crystal, symmetry, case, functional, computed band gap [eV], measured
orthorhombic PbTiSnO6, Pca21, -, HSE06, 2.68, -
orthorhombic Tl3InZr2O10, Pmc21, -, r2SCAN, 0.95, -
Ba2SrBi6Ta6O27, Immm, -, HSE06, 3.58, -
trigonal Sb3Te2S, P-3m1, -, HSE06, 0.00, -
monoclinic Li2HgAl2S5, C2, -, HSE06, 3.47, -
Mg3WN4, Pnma, -, HSE06, 4.41, -
rhombohedral Al2S3, R3m, -, GW (G₀W₀@r2SCAN), 3.42, "Al2S3 (α, P61): band gap 4.1 eV (300 K)"
triclinic Li2Mg3BeIn2Te8, P1, -, HSE06, 2.52, -
Rb3(SH)2(SeH), P21/m, -, HSE06, 4.00, -
LiTaSiO5, P21/c, -, HSE06, 5.53, -
rhombohedral Tc8Pt32C, R-3m, non-spin-polarized, r2SCAN, 0.00, -
monoclinic Cs2TiCl4, C2/c, -, r2SCAN+U, 2.04, -